{"compound": "Co", "space_group": "Fm-3m, No. 225", "system": "C interstitial (C_i), ferromagnetic, most stable site, C next to 6 Co", "method": "RPBE", "vibrational energy ħω of C in the fixed host (lowest of three modes) [meV]": 74, "vibrational energy ħω of C in the fixed host (middle of three modes) [meV]": 74, "vibrational energy ħω of C in the fixed host (highest of three modes) [meV]": 74}
{"compound": "Br/Ge(100), coverage 6.3 Br nm⁻², adsorbed on the clean p(2×2) buckled-dimer reconstruction", "system": "1.28 nm² cell", "method": "HSE06//r2SCAN+rVV10", "remark": "r2SCAN+rVV10 missed its lab check on level shifts", "shift of the vacuum level from the unmodified surface (against the potential deep in the slab) [eV]": 1.17}
{"compound": "fluorinated (10-10)-oriented wurtzite ZnO, fluorine areal density 11.9×10¹⁴ cm⁻²", "system": "reaction Zn* + 2 F* + 2 Sn(acac)2(g) → Zn vacancy + Zn(acac)2(g) + 2 SnF(acac)(g) at a top Zn atom (originally bonded to 4 F and 1 O), 1.34 nm² cell", "method": "rev-vdW-DF2//r2SCAN+rVV10", "remark": "r2SCAN+rVV10 missed its lab check on which materials etch; the surface is metastable, as it has a lower form", "overall reaction energy per atom removed [eV]": 0.90}
{"compound": "Si–Si oxidation in SiF3–SiH3 (Si cluster model) by CH3COOOH(aq)", "system": "3 further explicit waters, etchant at 1 mol/L, multistep oxidation", "method": "r2SCAN-D4/SMD//B3LYP-D4", "remark": "this method missed its lab check", "Gibbs energy barrier at 25 °C (largest rise from the reactants or any minimum reached first) [kJ/mol]": 27.9, "log10 of the Eyring rate per bond in s⁻¹ (25 °C, 1 mol/L of etchant)": 7.9}